Q: What does r2SCAN+rVV10 give for InSn2Se4 in I-42d?
A: The free-carrier plasma frequency is 2.67 eV, the rms band velocity at the Fermi level is 5.59 ×10⁵ m/s, the ρλ is 40.3 ×10⁻¹⁶ Ω m², the plasma frequency along the direction where it is lowest is 2.26 eV, the max. plasma freq. is 2.86 eV and the resistivity–mean free path product along the best axis is 36.7 ×10⁻¹⁶ Ω m².

Task: estimate the r2SCAN meta-GGA result for cubic intermetallic SrY3Co in Pm-3m, no. 221.
Answer: Y 4d electron count per atom (filled states) 2.1, EF-referenced center of mass of the occupied Y 4d partial DOS -1.34 eV, Co 3d electron count per atom (filled states) 8.0 and EF-referenced center of mass of the occupied Co 3d partial DOS -1.93 eV

Task: estimate the r2SCAN meta-GGA result for monoclinic barium gold oxide Ba4Au2O in P2_1/m, no. 11 (remark: elastically unstable).
Answer: ρ_calc 6.04 g/cc

Q: What does r2SCAN meta-GGA give for orthorhombic RbPO3 in Cmcm, no. 63?
A: The average QTAIM atomic volume of Rb is 28.3 Å³, the average QTAIM atomic volume of P is 2.9 Å³ and the average QTAIM atomic volume of O is 19.0 Å³.

Q: What does r2SCAN meta-GGA give for monoclinic sodium neptunium molybdenum oxide Na2NpMoO6 in P2_1/c, no. 14?
A: The total magnetic moment per atom is 0.00 μB per atom.

Q: What does r2SCAN meta-GGA give for Co2RhGa4 in I4/mmm?
A: The K0 is 154 GPa.

Q: What does r2SCAN+U+rVV10 give for trigonal lead mercury manganese chloride PbHgMnCl6 in P-31c, no. 163?
A: The effective mass of electrons in the (001) plane is 1.8 m₀ and the c-axis electron effective mass is 1.6 m₀.

Task: estimate the r2SCAN meta-GGA result for monoclinic manganese titanium selenide Mn2TiSe4 in Cm, no. 8.
Answer: product of resistivity and electron mean free path along the least favourable axis 576 ×10⁻¹⁶ Ω m² and spin polarization P of the electric current 24 %

Task: estimate the r2SCAN+rVV10 result for rhombohedral gallium tantalum niobium sulfide Ga2TaNb2S6 in R32, no. 155.
Answer: average QTAIM atomic volume of Ga 23.6 Å³, average QTAIM atomic volume of Ta 12.9 Å³, average QTAIM atomic volume of Nb 13.1 Å³ and average QTAIM atomic volume of S 22.8 Å³

Task: estimate the r2SCAN+U result for trigonal magnesium zinc cobalt fluoride MgZnCoF6 in P-31c, no. 163.
Answer: hydrostatic pressure coefficient of the energy gap -7.0 meV/GPa, theoretical bandgap volume deformation potential αV 0.73 eV, theoretical rate of change of the minimum vertical gap with the natural logarithm of volume 0.81 eV, volume dependence of the magnetic moment, ∂ln m/∂ln V -0.01 and inverse volume compressibility 103 GPa

Q: What does r2SCAN meta-GGA give for tetragonal intermetallic BaSrCa2Pt in P4/mmm, no. 123?
A: The Re(ε) at 633 nm is -4.5 and the absorptive part ε2 of the complex permittivity for 633 nm light is 9.8.

Task: estimate the r2SCAN meta-GGA result for trigonal potassium palladium carbide K2PdC2 in P-3m1, no. 164.
Answer: hydrostatic pressure coefficient of the energy gap 35.4 meV/GPa, theoretical bandgap volume deformation potential αV -0.99 eV, theoretical rate of change of the minimum vertical gap with the natural logarithm of volume -1.05 eV and inverse volume compressibility 28.1 GPa

Task: estimate the r2SCAN+U result for TbFeO3 in Pnma.
Answer: largest local spin moment inside an atomic sphere, neglecting 4f moments 3.93 μB, splitting between spin-up and spin-down bands averaged over the top 1 eV of filled states 0.017 eV, mean spin splitting ⟨ΔEs⟩ of the empty bands (lowest 1 eV) 0.006 eV and energy of the lowest competing magnetic order relative to the lowest altermagnetic order 29 meV per magnetic atom

Q: What does r2SCAN meta-GGA give for La6Pt13Zn4 in Im-3m?
A: The Re(ε) at 633 nm is 0.28 and the absorptive part ε2 of the complex permittivity for 633 nm light is 17.

Q: What does r2SCAN meta-GGA give for TaNb12Rh3 in Pmmm?
A: The avg. Bader charge (Ta) is -0.53 e, the avg. Bader charge (Nb) is 0.49 e and the avg. Bader charge (Rh) is -1.79 e.

Q: What does r2SCAN meta-GGA give for BaMgIn2Ga2 in P-3m1?
A: The Ga 4s electron count per atom (filled states) is 1.3, the EF-referenced center of mass of the occupied Ga 4s partial DOS is -5.94 eV, the Ga 4p electron count per atom (filled states) is 2.5 and the EF-referenced center of mass of the occupied Ga 4p partial DOS is -2.70 eV.

Q: What does r2SCAN meta-GGA give for trigonal cesium mercury palladium fluoride Cs3Hg2PdF9 in P-3m1, no. 164?
A: The Weiss temperature θW is -164 K.

Task: estimate the r2SCAN meta-GGA result for Zn2InAsO6 in C2/c.
Answer: size of the In NMR quadrupolar coupling CQ 199 MHz, maximum indium nuclear quadrupole resonance (NQR) frequency 33.1 MHz, electric field gradient Vzz at As -5.33 ×10²¹ V/m², EFG asymmetry parameter η at the As site 0.69, size of the As NMR quadrupolar coupling CQ 40.1 MHz and maximum arsenic nuclear quadrupole resonance (NQR) frequency 21.6 MHz

Q: What does r2SCAN meta-GGA give for tetragonal intermetallic SrSc2Pt3 in P4/mmm, no. 123?
A: The width of the hyperbolic frequency range is 0.00 eV and the interband ε2 averaged over 800–2500 nm is 21.

Q: What does r2SCAN meta-GGA give for Y2AgIn in P4/mmm?
A: The elastic shear modulus is 31.1 GPa, the Young's modulus (Y) is 80.7 GPa, the Poisson's ratio (μ) is 0.30, the ρ_calc is 6.54 g/cc, the inverse volume compressibility is 67.2 GPa and the universal anisotropic index is 0.98.

Q: What does r2SCAN meta-GGA give for cubic francium sodium cadmium fluoride Fr2NaCdF6 in Fm-3m, no. 225?
A: The volume-normalized absorption cross section of a small nanosphere in water (400–700 nm) is 11 μm²/μm³ and the volume-normalized absorption cross section of a small nanosphere in water (700–1350 nm) is 3.2 μm²/μm³.

Task: estimate the r2SCAN meta-GGA result for rhombohedral K2Sr(SeO4)2 in R-3m, no. 166.
Answer: V/N 15.1 Å³ per atom

Task: estimate the r2SCAN meta-GGA result for hexagonal La4MgSi3O13 in P6_3, no. 173.
Answer: hydrostatic pressure coefficient of the energy gap 30.6 meV/GPa, theoretical bandgap volume deformation potential αV -3.85 eV, theoretical rate of change of the minimum vertical gap with the natural logarithm of volume -3.99 eV and inverse volume compressibility 126 GPa

Task: estimate the r2SCAN meta-GGA result for monoclinic intermetallic Mn3Pd7 in C2/m, no. 12.
Answer: stiffness matrix element C46 2.7 GPa